rock-salt TaC (Fm-3m), (110) surface, 9.4 Å film
functional: GGA-PBE
electron work function: 4.0 eV
lab value: TaC (Fm-3m): work function 3.93 eV (298 K)

MnVO$_4$ (No. 65), neutral manganese-on-vanadium antisite (Mn$_{V}$), periodic cell with 24 atoms
functional: GGA-PBEsol
average displacement of first-nearest-neighbor atoms away from the defect site: 0.001 Å
greatest distance moved by any host atom: 0.028 Å